Computed values

F-43m CdSe(110) on P6222 CrSi2(10-10)
functional: r²SCAN+rVV10
shortest distance across: 2.37 Å

crystalline NbYC2/HfO2
functional: DFT-r2SCAN
remark: a learned potential made the glass
work function of the parted electrode: 4.014 eV
unrelaxed work of separation: 3.047 J/m²